amorphous In-Ga-Zn oxide (In:Ga:Zn = 1:3:2), O atom (bonded to 1 Ga and 3 Zn; 3.21 Å from the defect) at an O vacancy (charge +2; the missing O was bonded to 1 In, 1 Ga and 2 Zn; nearest metals Ga at 1.9 Å, Zn at 2.3 Å, Zn at 2.3 Å, In at 2.8 Å and Zn at 3.4 Å) by DFT-r2SCAN (remark: such values missed their lab check; a learned potential made the glass) → ¹⁷O NMR quadrupolar coupling parameter C_Q 3.31 MHz, asymmetry parameter η of the electric field gradient tensor 0.53
non-crystalline In–Ga–Zn oxide with [In]:[Ga]:[Zn] = 1:4:1, O atom (bonded to 3 Ga at 1.87 to 1.90 Å), defect-free, melt-quenched sample 8 by r²SCAN with semicore states (remark: such values missed their lab check; a learned potential made the glass) → ¹⁷O NMR quadrupolar coupling parameter C_Q 6.59 MHz
non-crystalline In–Ga–Zn oxide with [In]:[Ga]:[Zn] = 10:1:1, O atom (bonded to 1 In and 3 Zn; 3.45 Å from the defect) at an O vacancy (charge 0; the missing O was bonded to 3 In and 1 Zn; nearest metals In at 2.1 Å, In at 2.1 Å, Zn at 2.6 Å, In at 2.9 Å and Zn at 3.7 Å) by DFT-r2SCAN (remark: such values missed their lab check; a learned potential made the glass) → ¹⁷O NMR quadrupolar coupling parameter C_Q -2.27 MHz, asymmetry parameter η of the electric field gradient tensor 0.58
a-Ga₂O₃, O atom (bonded to 3 Ga at 1.84 to 2.13 Å) (the higher in coupling of 2 such), defect-free, melt-quenched sample 7 by LAK on r²SCAN geometries (remark: such values missed their lab check; a learned potential made the glass) → ¹⁷O NMR quadrupolar coupling parameter C_Q 4.80 MHz
non-crystalline In–Ga–Zn oxide with [In]:[Ga]:[Zn] = 2:3:1, O atom (bonded to 1 In, 1 Ga and 2 Zn; 3.76 Å from the defect) at an O vacancy (charge +2; the missing O was bonded to 1 In and 2 Ga; nearest metals Ga at 2.4 Å, In at 2.5 Å, Ga at 3.4 Å, In at 3.4 Å and Ga at 3.4 Å) by LAK on r²SCAN geometries (remark: such values missed their lab check; a learned potential made the glass; includes a lasting rearrangement of the glass; the sign means little, as η is near 1) → ¹⁷O NMR quadrupolar coupling parameter C_Q 2.80 MHz
indium gallium oxide (amorphous, 3 In per 1 Ga), O atom (bonded to 2 In and 1 Ga; 2.81 Å from the defect) at interstitial H (charge -1; as H on metal; nearest metals In at 1.9 Å, In at 2.0 Å, Ga at 2.7 Å, In at 3.2 Å and In at 3.2 Å) by DFT-r2SCAN (remark: such values missed their lab check; a learned potential made the glass; usually not the lowest form at this charge; includes a lasting rearrangement of the glass) → ¹⁷O NMR quadrupolar coupling parameter C_Q 5.91 MHz, asymmetry parameter η of the electric field gradient tensor 0.51
low-density non-crystalline InGaZnO₄ (mass density 5.24 g/cm³), O atom (bonded to 1 In and 2 Ga; 2.93 Å from the defect) at an O vacancy with one H 2.5 Å away (charge -1; as H on metal; the missing O was bonded to 1 In and 2 Zn; the metals nearest to the vacant site are Zn at 1.2 Å, In at 1.9 Å, Zn at 2.8 Å, Ga at 3.1 Å and Ga at 3.4 Å) by DFT-r2SCAN (remark: such values missed their lab check; a learned potential made the glass; metals trap two of the electrons, and in HSE06 such forms are almost never as stable as charge +1) → ¹⁷O NMR quadrupolar coupling parameter C_Q 4.70 MHz, asymmetry parameter η of the electric field gradient tensor 0.38
amorphous Ga-Zn oxide (Ga:Zn = 1:5), O atom (bonded to 1 Ga and 2 Zn; 2.64 Å from the defect) at an O vacancy holding one H (charge +1; as H on metal; the missing O was bonded to 2 Ga and 1 Zn; nearest metals Ga at 1.9 Å, Ga at 2.0 Å, Zn at 2.6 Å, Zn at 3.0 Å and Zn at 3.4 Å) by LAK on r²SCAN geometries (remark: such values missed their lab check; a learned potential made the glass) → ¹⁷O NMR quadrupolar coupling parameter C_Q 4.92 MHz